| Formula | Space group | expt. | Theory | Result |
|---|---|---|---|---|
| PbBiZrNbO7 | No. 76 | - | r2SCANh | electronic permittivity 5.21; lowest optical vibration at Γ 18 cm⁻¹; highest vibration at Γ, with the longitudinal shift 850 cm⁻¹ |
| Sc6Si10O29 | No. 2 | - | r2SCAN | electronic permittivity 3.16; lowest optical vibration at Γ 69 cm⁻¹; highest vibration at Γ, with the longitudinal shift 1204 cm⁻¹ |
| TaO2Br | P4/mmm | - | r2SCAN | electronic permittivity 4.32; lowest optical vibration at Γ 14 cm⁻¹; highest vibration at Γ, with the longitudinal shift 972 cm⁻¹; mean frequency of the polar vibrations 89 cm⁻¹ |
| CdTiMoO6 | No. 143 | - | r2SCANh | electronic permittivity 4.83; lowest optical vibration at Γ 133 cm⁻¹; highest vibration at Γ, with the longitudinal shift 857 cm⁻¹ |
| monoclinic LiVO3 | - | - | r2SCAN | electronic permittivity 3.66; lowest optical vibration at Γ -36 cm⁻¹; highest vibration at Γ, with the longitudinal shift 1040 cm⁻¹ |
| ordered Hf0.25Ti0.75O2 | No. 3 | - | HSE06 | electronic permittivity 5.36; lowest optical vibration at Γ 111 cm⁻¹; highest vibration at Γ, with the longitudinal shift 853 cm⁻¹ |
| Li2Ti3Pt2AuIn3 | No. 119 | - | HSEsol | electronic permittivity 19.12; lowest optical vibration at Γ 69 cm⁻¹; highest vibration at Γ, with the longitudinal shift 414 cm⁻¹ |
| CaWO4 | No. 63 | CaWO4 (scheelite, I41/a): electronic permittivity = 3.65 (in the basal plane) | r2SCAN0 | electronic permittivity 2.97; lowest optical vibration at Γ 39 cm⁻¹; highest vibration at Γ, with the longitudinal shift 1006 cm⁻¹ |
| La3Ga5O12 | No. 230 | - | r2SCANh | electronic permittivity 3.82; lowest optical vibration at Γ 84 cm⁻¹; highest vibration at Γ, with the longitudinal shift 713 cm⁻¹ |
| Pb7Sb2F20 | No. 44 | - | r2SCAN | electronic permittivity 3.14 |
| BaHfN2 | P4/nmm | - | HSEsol | electronic permittivity 6.11; lowest optical vibration at Γ 72 cm⁻¹; highest vibration at Γ, with the longitudinal shift 772 cm⁻¹ |
| NaCaBr3Cl2 | No. 62 | - | r2SCAN | electronic permittivity 3.97; lowest optical vibration at Γ 18 cm⁻¹; highest vibration at Γ, with the longitudinal shift 272 cm⁻¹ |
| PrNdW2N6 | No. 7 | - | r2SCANh | electronic permittivity 10.39; lowest optical vibration at Γ 82 cm⁻¹; highest vibration at Γ, with the longitudinal shift 1000 cm⁻¹ |
| AgInS2 | No. 166 | - | r2SCAN | electronic permittivity 9.45; lowest optical vibration 62 cm⁻¹; highest vibration at Γ, with the longitudinal shift 280 cm⁻¹; largest principal refractive index 3.08; mean Born charge of In 3.80 e |
| NaAu3Ga4S8 | P1 | - | r2SCANh | electronic permittivity 5.23; lowest optical vibration at Γ 29 cm⁻¹; highest vibration at Γ, with the longitudinal shift 406 cm⁻¹ |
| KMgAsO4 | No. 173 | - | r2SCAN | electronic permittivity 2.42; lowest optical vibration at Γ 41 cm⁻¹; highest vibration at Γ, with the longitudinal shift 934 cm⁻¹; mean frequency of the polar vibrations 70 cm⁻¹ |